Relaxed structures from a DFT study of C on As's site at the Ga core of the Frank partial of vacancy type in GaAs (F-43m)

They can include metastable forms and reference structures, such as a clean host or a free molecule. Learned potentials proposed many of the starting structures, and made any amorphous part.

The defect in the dipole's cell (As307CGa308, net moment 1 μB), relaxed in r2SCAN:
616
Lattice="21.3215 -21.2769 -1.8854 20.0624 21.2769 1.9412 0 0 16.0337" pbc="T T T"
As 28.462 -5.199 -0.072
As 23.97 -11.871 0.048
Ga 26.287 -11.026 0.026
As 26.291 -8.575 0.02
Ga 21.709 -7.754 0.048
Ga 28.54 -7.596 0.005
As 33.062 -7.439 0.025
Ga 7.865 -6.639 0.044
Ga 35.265 -6.257 0.048
As 21.744 -5.31 0.039
Ga 24.061 -4.554 0.007
As 7.915 -4.168 0.033
Ga 30.532 -3.94 0.022
As 35.239 -3.734 0.03
Ga 10.28 -3.614 -0.031
Ga 3.349 -2.954 0.031
Ga 37.612 -2.853 0.045
As 24.116 -2.121 0.032
Ga 29.539 -1.728 0.017
Ga 26.389 -1.266 -0.008
As 3.495 -0.468 0.042
As 37.707 -0.356 0.048
As 19.104 -18.343 0.091
Ga 21.491 -17.577 0.094
As 21.583 -15.115 0.072
Ga 23.94 -14.332 0.059
Ga 16.946 -14.101 0.077
As 17.003 -11.635 0.07
Ga 19.35 -10.947 0.064
Ga 12.431 -10.403 0.078
As 19.384 -8.497 0.062
As 12.447 -7.947 0.09
Ga 14.816 -7.388 0.06
As 14.851 -4.955 0.063
Ga 17.198 -4.327 0.068
As 17.254 -1.908 0.09
Ga 19.572 -1.174 0.067
Ga 12.707 -0.59 0.096
Ga 14.958 2.122 0.219
As 12.602 1.743 0.87
Ga 9.463 7.607 1.771
As 9.51 10.074 1.849
As 7.36 6.201 1.933
As 14.091 7.666 1.923
Ga 11.674 11.347 1.907
Ga 27.459 -14.281 2.032
As 27.472 -11.78 2.037
Ga 29.681 -10.609 2.01
As 29.751 -8.149 2.03
Ga 25.154 -7.775 2.031
Ga 31.882 -6.788 2.038
As 25.152 -5.324 2.037
Ga 20.633 -4.46 2.048
Ga 27.406 -4.398 1.984
As 31.869 -4.271 2.035
As 4.501 -3.834 2.033
Ga 6.892 -3.163 2.035
Ga 34.041 -2.936 2.043
As 27.738 -1.969 2.023
Ga 23.011 -1.257 2.043
As 7.172 -0.648 2.023
As 34.066 -0.309 2.042
Ga 4.811 0.323 2.021
Ga 31.875 0.986 2.029
As 23.001 1.17 2.041
Ga 25.314 1.93 2.02
As 4.968 2.826 2.009
As 32.156 3.47 2.021
Ga 7.375 3.62 2.016
Ga 34.54 4.028 2.023
As 25.309 4.341 2.018
As 18.541 4.523 2.045
Ga 27.652 4.916 2.017
Ga 20.831 5.299 2.026
As 34.652 6.516 2.013
As 27.728 7.352 2.003
As 20.848 7.739 1.993
Ga 30.105 7.861 2.007
Ga 23.164 8.473 1.998
Ga 16.339 8.588 1.963
As 30.125 10.319 1.999
As 23.189 10.919 1.983
As 16.307 11.029 1.95
Ga 25.529 11.6 1.988
Ga 18.613 11.867 1.964
As 25.563 14.05 1.978
As 18.634 14.323 1.955
Ga 20.975 15.104 1.966
As 21.038 17.564 1.958
As 22.678 -18.406 2.102
Ga 17.936 -17.491 2.094
As 25.118 -15.144 2.066
As 18.062 -15.012 2.081
Ga 20.423 -14.277 2.078
As 20.479 -11.814 2.068
As 13.548 -11.336 2.071
Ga 22.816 -11.045 2.055
Ga 15.901 -10.715 2.074
As 22.842 -8.589 2.052
As 15.926 -8.264 2.075
As 8.96 -7.566 2.055
Ga 18.275 -7.622 2.067
Ga 11.31 -6.961 2.065
As 18.312 -5.185 2.067
As 11.328 -4.476 2.071
Ga 13.739 -4.11 2.07
As 20.702 -2.022 2.06
As 13.713 -1.714 2.077
Ga 16.092 -1.073 2.082
Ga 38.948 0.454 2.051
As 16.261 1.32 2.095
Ga 18.53 2.093 2.063
Ga 13.989 5.271 2.127
As 11.561 4.767 2.533
As 12.745 1.509 3.387
As 10.838 6.911 3.652
Ga 12.893 8.292 3.904
As 12.885 10.726 3.919
As 15.142 14.255 3.941
As 17.484 17.6 3.942
As 19.966 20.877 3.948
Ga 26.276 -11.037 4.045
As 26.279 -8.58 4.047
As 12.451 -7.935 4.045
Ga 28.506 -7.576 4.027
As 33.07 -7.459 4.042
As 28.476 -5.181 4.037
Ga 24.021 -4.553 4.049
Ga 30.538 -3.896 4.041
As 35.266 -3.735 4.049
Ga 3.346 -2.958 4.029
Ga 29.54 -1.705 4.02
Ga 26.38 -1.24 4.046
As 3.5 -0.474 4
Ga 1.159 0.397 3.996
As 30.54 0.488 4.04
Ga 35.359 0.514 4.037
As 26.409 1.139 4.045
Ga 21.874 2.011 4.049
Ga 15.043 2.119 4.029
As 8.553 2.621 4.045
As 35.616 3.046 4.032
Ga 3.747 3.656 3.996
As 28.74 4.109 4.043
As 21.921 4.445 4.037
Ga 31.126 4.474 4.038
Ga 24.231 5.175 4.042
Ga 17.433 5.349 4.046
As 31.212 6.934 4.017
Ga 33.576 7.48 4.02
As 24.277 7.609 4.001
As 17.439 7.782 3.988
Ga 26.615 8.269 3.987
Ga 19.737 8.585 3.998
As 26.644 10.705 3.986
As 19.748 11.034 3.976
Ga 29.018 11.249 4
Ga 15.128 11.778 3.95
Ga 22.076 11.795 3.984
As 22.118 14.253 3.973
Ga 24.472 14.968 3.983
Ga 17.461 15.131 3.956
Ga 19.859 18.4 3.955
As 19.104 -18.345 4.103
Ga 21.492 -17.582 4.107
As 21.58 -15.119 4.085
Ga 23.937 -14.339 4.075
Ga 16.944 -14.107 4.083
As 23.961 -11.876 4.063
As 17.002 -11.641 4.075
Ga 19.348 -10.95 4.073
Ga 12.438 -10.39 4.06
As 19.383 -8.5 4.07
Ga 21.709 -7.759 4.06
Ga 14.817 -7.368 4.085
Ga 7.858 -6.635 4.059
Ga 35.271 -6.26 4.058
As 21.719 -5.314 4.061
As 14.851 -4.931 4.094
Ga 17.208 -4.325 4.077
As 7.9 -4.161 4.064
Ga 37.626 -2.852 4.063
As 24.115 -2.12 4.053
As 17.257 -1.905 4.068
Ga 19.574 -1.171 4.057
Ga 12.71 -0.779 4.135
As 37.707 -0.355 4.054
Ga 8.247 0.118 4.148
As 19.572 1.26 4.092
As 15.168 4.513 4.087
Ga 10.269 -3.638 4.176
Ga 11.026 3.108 4.248
As 10.354 -1.218 4.815
Ga 28.621 1.818 4.803
Ga 9.552 7.342 5.784
As 9.592 9.889 5.83
As 7.346 6.155 5.9
As 13.989 7.537 5.94
Ga 11.679 11.318 5.925
Ga 27.493 -14.302 6.049
As 27.487 -11.797 6.039
Ga 29.711 -10.655 5.96
As 29.765 -8.178 6.004
Ga 31.881 -6.786 6.041
As 31.869 -4.266 6.05
As 4.465 -3.849 6.041
As 34.127 -0.339 6.049
Ga 4.664 0.342 6.031
Ga 31.935 0.865 6.043
Ga 25.238 1.89 6.049
As 4.95 2.824 5.999
As 32.153 3.406 6.032
Ga 7.374 3.607 6.018
Ga 34.525 4.018 6.036
As 25.35 4.324 6.032
Ga 27.676 5.052 6.026
Ga 20.814 5.288 6.042
As 34.649 6.508 6.027
As 27.714 7.45 6.012
As 20.86 7.731 5.998
Ga 30.109 7.881 6.015
Ga 16.249 8.521 5.981
Ga 23.173 8.475 6.001
As 30.134 10.335 6.007
As 23.19 10.918 5.989
As 16.278 10.984 5.962
Ga 25.534 11.582 5.996
Ga 18.589 11.845 5.975
As 25.562 14.037 5.99
As 18.622 14.308 5.964
Ga 20.965 15.096 5.973
As 21.03 17.56 5.963
As 22.69 -18.405 6.115
Ga 17.932 -17.491 6.103
As 25.136 -15.145 6.076
As 18.058 -15.011 6.09
Ga 20.419 -14.276 6.087
As 20.477 -11.813 6.078
As 13.538 -11.315 6.078
Ga 22.812 -11.043 6.069
Ga 15.899 -10.728 6.08
As 22.841 -8.586 6.067
As 15.927 -8.283 6.077
Ga 25.152 -7.77 6.06
As 8.973 -7.572 6.061
Ga 18.273 -7.627 6.077
Ga 11.359 -7.089 6.077
As 25.151 -5.32 6.059
As 18.308 -5.192 6.082
As 11.414 -4.661 6.083
Ga 20.629 -4.466 6.078
Ga 27.405 -4.391 6.088
Ga 13.751 -4.008 6.099
Ga 6.834 -3.164 6.064
Ga 34.056 -2.952 6.059
As 20.675 -2.031 6.071
As 27.757 -1.965 6.052
As 13.861 -1.563 6.141
Ga 22.989 -1.268 6.06
Ga 16.212 -1.03 6.088
As 6.924 -0.633 6.084
Ga 38.956 0.451 6.061
As 22.955 1.159 6.054
As 16.062 1.374 6.134
Ga 18.396 2.108 6.079
As 18.511 4.535 6.07
Ga 13.896 5.087 6.074
As 12.099 3.454 6.387
As 10.384 -1.182 7.342
Ga 28.622 1.812 7.277
As 10.69 6.89 7.851
Ga 12.823 8.213 7.938
As 12.866 10.677 7.939
Ga 26.288 -11.026 8.048
Ga 28.543 -7.596 8.026
As 7.915 -4.168 8.048
Ga 10.28 -3.614 7.984
Ga 3.349 -2.954 8.048
Ga 8.334 0.214 7.964
Ga 1.158 0.399 8.036
As 30.539 0.475 8.044
As 26.417 1.123 8.047
As 8.583 2.832 8.047
As 35.614 3.04 8.041
Ga 3.768 3.656 8.005
As 28.739 4.111 8.012
As 21.928 4.445 8.04
Ga 31.126 4.475 8.02
Ga 24.232 5.183 8.015
As 31.212 6.935 8.019
Ga 33.572 7.494 8.024
As 24.273 7.615 8.012
As 17.448 7.781 7.981
Ga 26.613 8.267 8.033
Ga 19.743 8.583 7.991
As 26.641 10.702 8.012
As 19.749 11.031 7.98
Ga 29.012 11.248 8.01
Ga 15.106 11.763 7.959
Ga 22.074 11.79 7.989
As 15.135 14.248 7.955
As 22.109 14.246 7.98
Ga 24.459 14.958 7.987
Ga 17.457 15.128 7.965
As 17.485 17.6 7.963
Ga 19.864 18.402 7.969
As 19.99 20.879 7.957
As 19.104 -18.343 8.108
Ga 21.491 -17.577 8.111
As 21.583 -15.115 8.09
Ga 23.94 -14.332 8.077
Ga 16.946 -14.101 8.095
As 23.971 -11.871 8.069
As 17.003 -11.636 8.088
Ga 19.35 -10.947 8.083
Ga 12.431 -10.403 8.094
As 26.293 -8.574 8.061
As 19.384 -8.497 8.081
As 12.447 -7.947 8.106
Ga 21.709 -7.754 8.075
Ga 14.816 -7.388 8.076
As 33.061 -7.44 8.056
Ga 7.865 -6.639 8.06
Ga 35.264 -6.258 8.072
As 21.745 -5.309 8.084
As 28.463 -5.199 8.133
As 14.851 -4.955 8.077
Ga 24.061 -4.554 8.092
Ga 17.199 -4.327 8.083
Ga 30.532 -3.939 8.062
As 35.238 -3.735 8.088
Ga 37.611 -2.854 8.083
As 24.117 -2.12 8.063
As 17.254 -1.907 8.106
Ga 29.538 -1.726 8.076
Ga 26.39 -1.264 8.068
Ga 19.572 -1.174 8.087
Ga 12.707 -0.59 8.111
As 3.495 -0.469 8.06
As 37.706 -0.358 8.067
Ga 35.357 0.508 8.064
As 19.575 1.257 8.054
Ga 21.873 2.01 8.058
As 15.111 4.528 8.118
Ga 17.39 5.35 8.079
Ga 14.958 2.122 8.233
Ga 10.72 4.38 8.162
As 12.601 1.743 8.884
Ga 9.462 7.605 9.816
As 14.091 7.665 9.94
As 9.509 10.072 9.917
Ga 11.673 11.346 9.935
As 4.503 -3.834 10.05
As 7.172 -0.648 10.04
Ga 4.812 0.323 10.039
Ga 31.879 0.981 10.049
As 4.968 2.825 10.028
As 32.155 3.467 10.04
Ga 7.374 3.619 10.037
Ga 34.539 4.027 10.042
As 25.308 4.351 10.039
Ga 27.654 4.915 10.038
Ga 20.829 5.301 10.042
As 7.359 6.2 9.96
As 34.651 6.515 10.03
As 27.728 7.351 10.022
As 20.848 7.74 10.009
Ga 30.105 7.862 10.024
Ga 23.163 8.476 10.013
Ga 16.339 8.587 9.979
As 30.125 10.32 10.016
As 23.189 10.92 9.998
As 16.307 11.028 9.966
Ga 25.529 11.602 10.005
Ga 18.613 11.866 9.981
As 25.563 14.051 9.995
As 18.634 14.323 9.972
Ga 20.974 15.104 9.983
As 21.038 17.564 9.976
As 22.68 -18.403 10.119
Ga 17.936 -17.491 10.111
As 25.12 -15.137 10.085
As 18.062 -15.012 10.098
Ga 20.424 -14.275 10.096
Ga 27.458 -14.268 10.055
As 20.481 -11.813 10.086
As 27.473 -11.763 10.062
As 13.547 -11.337 10.088
Ga 22.818 -11.042 10.077
Ga 15.9 -10.716 10.091
Ga 29.66 -10.55 10.063
As 22.845 -8.589 10.074
As 15.923 -8.265 10.091
As 29.703 -8.077 10.101
Ga 25.154 -7.766 10.084
As 8.959 -7.566 10.072
Ga 18.272 -7.622 10.084
Ga 11.31 -6.961 10.081
Ga 31.852 -6.786 10.055
As 25.213 -5.323 10.095
As 18.3 -5.185 10.087
As 11.326 -4.477 10.086
Ga 20.617 -4.458 10.076
As 31.769 -4.267 10.126
Ga 13.737 -4.111 10.084
Ga 6.893 -3.163 10.051
Ga 33.987 -2.949 10.093
As 27.734 -2.058 10.077
As 20.701 -2.02 10.08
As 13.712 -1.715 10.092
Ga 23.012 -1.257 10.073
Ga 16.091 -1.072 10.098
As 34.062 -0.315 10.059
Ga 38.947 0.454 10.069
As 22.999 1.172 10.063
As 16.259 1.32 10.11
Ga 25.309 1.943 10.05
Ga 18.528 2.094 10.079
As 18.54 4.524 10.06
Ga 13.991 5.27 10.144
Ga 27.545 -4.532 10.359
As 11.565 4.76 10.554
As 12.746 1.506 11.401
As 10.846 6.9 11.68
Ga 12.896 8.29 11.924
As 12.889 10.724 11.941
Ga 28.511 -7.149 12.049
Ga 3.35 -2.958 12.046
Ga 29.531 -1.753 12.042
As 3.5 -0.473 12.018
Ga 1.161 0.4 12.013
Ga 15.043 2.117 12.045
As 35.615 3.044 12.049
Ga 3.749 3.661 12.014
As 31.211 6.933 12.034
Ga 33.575 7.479 12.037
As 24.275 7.616 12.018
As 17.44 7.781 12.003
Ga 26.615 8.269 12.005
Ga 19.738 8.585 12.014
As 26.644 10.705 12.004
As 19.749 11.034 11.992
Ga 29.017 11.25 12.017
Ga 15.131 11.776 11.969
Ga 22.076 11.795 12
As 15.143 14.252 11.961
As 22.119 14.252 11.99
Ga 24.473 14.968 12
Ga 17.461 15.128 11.974
As 17.49 17.598 11.968
Ga 19.863 18.4 11.975
As 19.966 20.877 11.967
As 19.108 -18.341 12.119
Ga 21.497 -17.574 12.124
As 21.59 -15.108 12.102
Ga 23.948 -14.315 12.092
Ga 16.943 -14.108 12.1
As 23.985 -11.846 12.08
As 17 -11.642 12.092
Ga 19.347 -10.951 12.09
Ga 26.301 -10.964 12.062
Ga 12.437 -10.392 12.077
As 19.379 -8.501 12.087
As 26.367 -8.495 12.064
As 12.449 -7.936 12.062
Ga 21.703 -7.76 12.077
As 33.06 -7.451 12.059
Ga 14.815 -7.369 12.102
Ga 7.858 -6.635 12.076
Ga 35.263 -6.268 12.074
As 21.71 -5.315 12.078
C 28.449 -5.154 12.054
As 14.843 -4.931 12.111
Ga 24.016 -4.571 12.066
Ga 17.196 -4.324 12.094
As 7.9 -4.161 12.08
Ga 30.19 -4.139 12.058
As 35.257 -3.743 12.066
Ga 37.621 -2.851 12.08
As 24.125 -2.13 12.07
As 17.253 -1.904 12.085
Ga 19.569 -1.168 12.074
Ga 26.399 -1.245 12.061
As 37.704 -0.354 12.071
As 30.561 0.437 12.058
Ga 35.354 0.511 12.053
As 26.41 1.136 12.061
As 19.568 1.263 12.109
Ga 21.869 2.014 12.066
As 8.553 2.62 12.063
As 28.745 4.087 12.056
As 21.919 4.449 12.054
As 15.17 4.511 12.104
Ga 31.126 4.475 12.054
Ga 24.227 5.184 12.059
Ga 17.434 5.348 12.063
Ga 10.27 -3.639 12.193
Ga 12.711 -0.781 12.151
Ga 8.247 0.117 12.165
Ga 11.027 3.101 12.267
As 10.354 -1.219 12.832
Ga 28.633 1.786 12.811
Ga 27.545 -4.527 13.745
Ga 9.55 7.352 13.801
As 9.591 9.905 13.849
Ga 29.689 -10.593 13.944
As 7.347 6.16 13.917
Ga 11.68 11.327 13.942
As 27.488 -11.78 14.048
As 29.717 -8.104 13.97
Ga 25.15 -7.761 14.04
As 25.213 -5.319 14.034
As 31.77 -4.263 13.993
Ga 34.003 -2.965 14.044
As 27.751 -2.053 14.031
Ga 4.665 0.343 14.048
As 4.952 2.827 14.016
As 32.153 3.405 14.045
Ga 7.375 3.611 14.034
As 25.347 4.33 14.044
Ga 27.679 5.039 14.036
As 34.648 6.507 14.043
As 27.715 7.442 14.026
As 13.995 7.534 13.956
As 20.86 7.732 14.015
Ga 30.108 7.88 14.032
Ga 16.253 8.52 13.998
Ga 23.172 8.476 14.02
As 30.132 10.334 14.024
As 23.19 10.919 14.006
As 16.283 10.982 13.979
Ga 25.535 11.582 14.013
Ga 18.593 11.843 13.992
As 25.562 14.037 14.007
As 18.625 14.306 13.981
Ga 20.968 15.095 13.99
As 21.037 17.559 13.98
As 22.692 -18.402 14.131
Ga 17.933 -17.49 14.119
As 25.139 -15.137 14.091
As 18.059 -15.011 14.107
Ga 20.42 -14.275 14.102
Ga 27.493 -14.289 14.061
As 20.478 -11.813 14.094
As 13.537 -11.316 14.095
Ga 22.813 -11.039 14.081
Ga 15.898 -10.729 14.096
As 22.842 -8.586 14.079
As 15.924 -8.284 14.094
As 8.973 -7.573 14.078
Ga 18.27 -7.628 14.092
Ga 11.359 -7.09 14.094
Ga 31.852 -6.783 14.058
As 18.296 -5.192 14.096
As 11.412 -4.661 14.101
Ga 20.612 -4.464 14.084
Ga 13.749 -4.008 14.118
As 4.467 -3.849 14.059
Ga 6.835 -3.164 14.082
As 20.673 -2.029 14.084
Ga 22.99 -1.268 14.063
Ga 16.21 -1.03 14.105
As 6.924 -0.633 14.101
As 34.125 -0.346 14.065
Ga 38.957 0.454 14.076
Ga 31.943 0.864 14.059
As 22.953 1.16 14.066
Ga 25.234 1.9 14.052
Ga 18.395 2.109 14.097
Ga 34.524 4.018 14.051
As 18.51 4.535 14.087
Ga 13.896 5.083 14.091
Ga 20.812 5.29 14.059
As 13.86 -1.563 14.159
As 16.06 1.374 14.152
As 12.106 3.442 14.402
Ga 28.628 1.807 15.285
As 10.385 -1.183 15.36
As 10.7 6.881 15.855
Ga 8.334 0.213 15.981
As 26.416 1.121 16.036
Ga 3.769 3.662 16.021
As 28.74 4.105 16.028
Ga 31.126 4.474 16.034
Ga 24.232 5.183 16.031
As 31.211 6.934 16.035
Ga 33.571 7.493 16.041
As 24.273 7.614 16.03
As 17.449 7.781 15.999
Ga 12.827 8.213 15.951
Ga 26.614 8.263 16.047
Ga 19.744 8.582 16.01
As 12.872 10.677 15.951
As 26.641 10.699 16.028
As 19.75 11.03 15.998
Ga 29.012 11.247 16.027
Ga 15.111 11.762 15.974
Ga 22.075 11.79 16.008
As 15.137 14.246 15.968
As 22.11 14.245 15.998
Ga 24.46 14.957 16.005
Ga 17.458 15.127 15.98
As 17.492 17.599 15.971
Ga 19.869 18.403 15.982
As 19.991 20.881 15.973
Ga 1.159 0.402 16.052
As 30.543 0.471 16.053
Ga 35.358 0.508 16.078
As 19.574 1.257 16.071
Ga 21.873 2.01 16.071
As 8.584 2.83 16.062
As 35.615 3.041 16.055
As 21.927 4.445 16.057
As 15.111 4.527 16.136
Ga 17.39 5.35 16.097
Ga 10.723 4.371 16.172
